DFT results

formula, system, theory, remark, energy of formation [eV/atom]
Bi4Sb2S9, sheet, vdW-DF-C09, doubtful: it includes the strain energy of another functional's geometry, -0.41